At the PBE+D3(BJ) level, a free-standing 2D crystal of In6SSe4Te (remark: doubtful) shows a conduction band minimum below the vacuum level of 4.12 eV. According to hybrid DFT (HSE06), a sheet of GeS2 has a conduction band minimum below the vacuum level of 3.92 eV. According to DFT (r2SCAN), a free-standing 2D crystal of SeSnTe (remark: doubtful) has a conduction band minimum below the vacuum level of 5.18 eV. According to DFT (r2SCAN), a free-standing 2D crystal of Ge2InS5Sb (in-plane εxx = εyy = +2.4%) (remark: doubtful) has a conduction band minimum below the vacuum level of 4.86 eV.